First-principles data

zavaritskite (bismuthyl fluoride) / r2SCAN, of the electrons alone, at long wavelengths / Δn: 0.200 / index of refraction (n): 2.141 [experiment: refractive index = 2.213 (zavaritskite, at 589 nm)]
monoclinic AlVO₂F₄ [Pc] / r2SCAN, of the electrons alone, at long wavelengths / Δn: 0.324 / index of refraction (n): 1.821
tetragonal KNa₂AgBr₄ [I-4m2] / r2SCAN, of the electrons alone, at long wavelengths / Δn: 0.016 / index of refraction (n): 1.783
orthorhombic Au₂SnBr₆ [Fddd] / r2SCAN, of the electrons alone, at long wavelengths / Δn: 0.206 / index of refraction (n): 2.094
Cs2LiSbS4 [I-42m] / r2SCAN, of the electrons alone, at long wavelengths / Δn: 0.054 / index of refraction (n): 1.982
cubic double perovskite PMW / HSE06, of the electrons alone, at long wavelengths / Δn: 0.000 / index of refraction (n): 2.360
orthorhombic Ba₃I₅Cl [Amm2] / r2SCAN, of the electrons alone / Δn: 0.041 / index of refraction (n): 1.985
monoclinic hafnium carbodiimide (Hf(CN₂)₂) [C2/m] / r2SCAN, of the electrons alone / Δn: 0.991 / index of refraction (n): 2.153
CsIO2F2 [Cmcm] / r2SCAN, of the electrons alone, at long wavelengths / Δn: 0.149 / index of refraction (n): 1.535
triclinic Tl₄Ta₂S₁₁ [P-1] / r2SCAN, of the electrons alone, at long wavelengths / Δn: 0.113 / index of refraction (n): 2.603
orthorhombic CsAuO₂ [Cmcm] / HSE06, of the electrons alone, at long wavelengths / Δn: 0.565 / index of refraction (n): 1.779
tetragonal rubidium tetrafluoroaluminate (RbAlF₄) [P4/mmm] / r2SCAN, of the electrons alone, at long wavelengths / Δn: 0.013 / index of refraction (n): 1.418
monoclinic Sn₂SeBr₂ [P2₁/m] / r2SCAN, of the electrons alone, at long wavelengths / Δn: 0.272 / index of refraction (n): 2.829
monoclinic LiAsTe₂ [C2/c] / r2SCAN, of the electrons alone, at long wavelengths / Δn: 1.102 / index of refraction (n): 4.460
rhombohedral Zn₃WO₆ [R-3] / HSE06, of the electrons alone, at long wavelengths / Δn: 0.022 / index of refraction (n): 2.139
BaHfSe3 [Pnma] / r2SCAN, of the electrons alone, at long wavelengths / Δn: 0.053 / index of refraction (n): 3.018